Calculated properties

ScBaSb (space group I4/mmm) | r²SCAN+rVV10 | formation energy per atom: -0.99 eV per atom
UFeB4 (space group Cmmm) | DFT (r2SCAN) | volumetric mass density: 9.70 g/cc | energy relative to competing phases: -11 meV per atom | cohesive energy: 6.31 eV per atom | DOS(E$_F$): 0.28 per eV per atom